Computed values

Within PBEsol+D3(BJ), KRbSr2Bi2 [P4mm] (remark: doubtful: it includes the strain energy of another functional's geometry) is found to have an energy of mixing from RbSrBi and KSrBi in the P4/nmm structure of 1.101 meV/atom.